HSE06 on r2SCAN geometries predicts that an O atom (bonded to 2 Ga and 1 Zn; 3.81 Å from the defect) at an O vacancy (charge +2; the missing O was bonded to 1 Ga and 2 Zn; nearest metals Zn at 2.2 Å, Ga at 2.3 Å, Zn at 2.5 Å, Zn at 3.1 Å and Ga at 3.7 Å) in amorphous InGaZnO4 of low density (5.53 g/cm³) (remark: such values missed their lab check; a learned potential made the glass) has a ¹⁷O QCC (C_Q) of 5.17 MHz.
harmonic transition-state theory on RPBE//rev-vdW-DF2 predicts that the reaction SiF4* → SiF3* + F* on Si-terminated NbSi2(10-12) has a lg(k_fwd/s⁻¹) at 200 °C of 2.4, a lg(k_fwd/s⁻¹) at 300 °C of 4.0, a lg(k_fwd/s⁻¹) at 400 °C of 5.1, a base-10 logarithm of the per-site reverse rate constant in s⁻¹ at 300 °C and unit coverages of 4.6 and a log10 of the reaction probability per gas-surface collision at 300 °C of -11.8.
LDA on r2SCAN+rVV10 geometries gives substitutional N_O defect at the (010) 180° domain wall of Pca2_1 HfO₂ (with the tetragonal pattern kept and the polar layers in register, at -1% biaxial strain across the polar axis, charge -1, defect at (0.25, 0.75, 0.25) of the non-polar parent's cell, 3-fold O site, one defect per 53 Å² of wall, wall moving with oxygen staying in its cation tetrahedron) (remark: not checked against measurements; the wall slides freely from some places; uncorrected for its images' field, which can attract the wall) a highest overall energy barrier for domain-wall motion past the defect in the easier direction of 0.527 eV and an overall DW propagation barrier across the defect site (harder direction) of 0.528 eV.
transition-state theory on r2SCAN+rVV10 predicts that the reaction Hf(NMe2)4 → C8H23HfN4* + H* (by C-H scission; Hf(NMe2)4 = tetrakis(dimethylamido)hafnium) at a full inhibitor layer of pyridine (bound by pyridine → C5H4N* + ½ H2; 4.7 per nm²), less one molecule per cell, on W(110) (clean surface) (A = 1.48 nm², P = 10 Pa) (remark: not checked against measurements; the inhibitors move aside, over an unknown barrier; with estimated vibrations) has an Arrhenius activation energy at 250 °C, relative to the adsorbed state of 1.11 eV, a log10(A / s⁻¹) for the reaction from the adsorbed state at 250 °C of 8.5, a log10(k/s⁻¹) from the adsorbed state at 250 °C of -2.1, a log10 of the rate constant of the reverse reaction in s⁻¹ at 250 °C of 9.9 and a base-10 logarithm of the reactive sticking coefficient, 250 °C of -11.2.
CCSD(T)//PBE0-D3(BJ) gives the gas-phase reaction B(OtBu)3 + NH3 → B(NH2)(OtBu)2 + tBuOH (remark: not checked against measurements) a reaction enthalpy ΔHr at T = 298 K of 42.8 kJ/mol.
ωB97M-V/SMD//B3LYP-D4 with no outer waters predicts that aqueous [MnF(OH)(H2O)4] (octahedral, sextet) has an IAO-derived charge on the manganese atom of 1.43 e, an IAO charge on the F ligand of -0.85 e, an average intrinsic atomic orbital (IAO) charge per coordinated water molecule of 0.06 e, a hydroxide ligand IAO charge of -0.82 e, a maximum hydrogen IAO charge of 0.425 e and an atomic spin population of manganese of 4.79.
PBE0-D3(BJ)//ωB97X-D3(BJ) gives the gas-phase ligand exchange Ir(Me-amd)(CO)2 + BH3 → IrH(CO)2 + BH2N(C(CH3)(NCH3))(CH3) (Me-amd: N,N'-dimethylacetamidinate) (remark: not checked against measurements) a TS enthalpy at 298 K relative to separated reactants (singlet pathway, step 1 of 2) of -108.8 kJ/mol.
one-shot HSE06 on r2SCAN+rVV10 orbitals and geometries predicts that an unsupported (112) thin film of I41/amd anatase TiO₂ with a thickness of 6 metal-atom layers (2 H₂O adsorbed on each surface per 29 Å² cell) (remark: not checked against measurements; sensitive to the arrangement of H; one-shot gaps come out too wide in this compound; the k-mesh can miss a band edge) has a mean of the top- and bottom-surface EAs of 3.08 eV and a calculated electronic band gap (counting any surface states) of 4.2 eV.
r2SCAN+rVV10 predicts that single gallium adatom on suspended monolayer GaSe without defects (remark: not checked against measurements) has an out-of-plane migration barrier through the layer from the landing site of 1.47 eV.
r2SCAN+rVV10 gives one Mg atom on free-standing monolayer 1H-MoSe2 with one Mo vacancy (where it lands) a Mg Bader charge of 1.67 e, an atomic moment of magnesium by Hirshfeld analysis of 0.04 μ_B, a total magnetization of 2 μ_B and a minimum Mg–Se distance of 2.62 Å.
a collision-limit estimate on PBE0-D3(BJ) predicts that the gas-phase reaction GaF(OH)2 → Ga(OH)2 + F (remark: not checked against measurements) has a maximum possible log10 k∞ at 200 °C, k∞ in s⁻¹ of -38.5, a maximum possible log10 k∞ at 300 °C, k∞ in s⁻¹ of -28.8 and a maximum possible log10 k∞ at 400 °C, k∞ in s⁻¹ of -22.0.
RPA+rSE@PBEsol//r2SCAN+rVV10 gives RuO₄/m-HfO₂(1̄11), hydroxylated (terminal OH: 2.3 nm⁻², bridging OH: 2.3 nm⁻², H₂O: 2.3 nm⁻²) (adsorbed as the whole molecule, 0.76 per square nanometre) (remark: not checked against measurements; probably bound too strongly, as single excitations are large; a bond of the surface opens) a binding energy to the surface (negative if bound) of -1.23 eV.